compound	symmetry	functional	energy relative to the composition-weighted average of Ti3TlN and Ti3AlN in their Pm-3m forms [meV/atom]
Ti6AlTlN2	#225	LAK	15.43